Q: What does r2SCAN give for wurtzite GaN with Mg on 16.7% of the cation sites and Hf on 16.7% of the cation sites ((0001) film at +2% biaxial strain, one quasi-random Ga32Mg8Hf8N48 cell) (remark: not checked against measurements)?
A: The kt^2 is 16.1 %.

Task: estimate the r2SCAN result for wurtzite AlN with B on 16.7% of the cation sites (stress-free, one quasi-random Al40B8N48 cell) (remark: the same calculation in r2SCAN+rVV10 missed its lab check).
Answer: kt^2 3.3 %

Task: estimate the HSE06 result for wurtzite Ga0.75Sc0.25N doped with 25% Al on the cation sites (cell and ions relaxed to zero stress, single Ga24Sc12Al12N48 SQS cell) (remark: not checked against measurements).
Answer: kt^2 9.4 %

Task: estimate the PBEsol result for wurtzite GaN doped with 8.33% Er on the cation sites (cell and ions relaxed to zero stress, single Ga44Er4N48 SQS cell) (remark: not checked against measurements).
Answer: kt^2 3.1 %

Task: estimate the LDA result for Zn/Ge co-substituted wurtzite AlN with cation-site fractions of 16.7% Zn and 16.7% Ge (cell and ions relaxed to zero stress, single Al32Zn8Ge8N48 SQS cell) (remark: the same calculation in r2SCAN+rVV10 missed its lab check).
Answer: kt^2 4.2 %

Task: estimate the LDA result for wurtzite GaN with Zr on 12.5% of the cation sites and compensating vacancies on 4.17% of the cation sites (stress-free, one quasi-random Ga40Zr6N48 cell) (remark: not checked against measurements).
Answer: kt^2 7.5 %

Task: estimate the r2SCAN+rVV10 result for wurtzite Al0.75Sc0.25N doped with 12.5% B on the cation sites (cell and ions relaxed to zero stress, single Al30Sc12B6N48 SQS cell) (remark: this method missed its lab check).
Answer: kt^2 21.3 %

Q: What does r2SCAN+rVV10 give for wurtzite Ga0.75Sc0.25N doped with 12.5% B on the cation sites (cell and ions relaxed to zero stress, single Ga30Sc12B6N48 SQS cell) (remark: not checked against measurements)?
A: The kt^2 is 12.4 %.

Task: estimate the HSE06 result for wurtzite GaN with Zn on 8.33% of the cation sites and Zr on 8.33% of the cation sites (stress-free, one quasi-random Ga40Zn4Zr4N48 cell) (remark: not checked against measurements).
Answer: kt^2 3.6 %

Q: What does LDA give for wurtzite GaN doped with 4.17% B on the cation sites ((0001) film, in-plane biaxial strain +3%, a single quasi-random Ga46B2N48 configuration) (remark: not checked against measurements)?
A: The kt^2 is 3.6 %.

Q: What does r2SCAN give for wurtzite ZnO with Ca on 16.7% of the cation sites (stress-free, one quasi-random Zn40Ca8O48 cell) (remark: not checked against measurements)?
A: The kt^2 is 15.0 %.

Task: estimate the PBEsol result for wurtzite AlN with La on 25% of the cation sites, with the dopants confined to every second basal plane (stress-free, Al36La12N48 cell) (remark: the same calculation in r2SCAN+rVV10 missed its lab check).
Answer: kt^2 2.5 %

Q: What does LDA give for Mg/Ta co-substituted wurtzite AlN with cation-site fractions of 25% Mg and 12.5% Ta ((0001) film, in-plane biaxial strain -1%, a single quasi-random Al30Mg12Ta6N48 configuration) (remark: the same calculation in r2SCAN+rVV10 missed its lab check)?
A: The kt^2 is 13.6 %.

Task: estimate the r2SCAN result for wurtzite AlN doped with 16.7% Fe on the cation sites (cell and ions relaxed to zero stress, single Al40Fe8N48 SQS cell) (remark: the same calculation in r2SCAN+rVV10 missed its lab check; an electronic state is unsure).
Answer: kt^2 5.2 %

Q: What does PBEsol give for wurtzite Al0.67Sc0.33N with La on 8.33% of the cation sites ((0001) film at -2% biaxial strain, one quasi-random Al28Sc16La4N48 cell) (remark: the same calculation in r2SCAN+rVV10 missed its lab check)?
A: The kt^2 is 12.4 %.

Q: What does HSE06 give for Mg/Zr co-substituted wurtzite AlN with cation-site fractions of 8.33% Mg and 8.33% Zr (cell and ions relaxed to zero stress, single Al40Mg4Zr4N48 SQS cell) (remark: the same calculation in r2SCAN+rVV10 missed its lab check)?
A: The kt^2 is 11.2 %.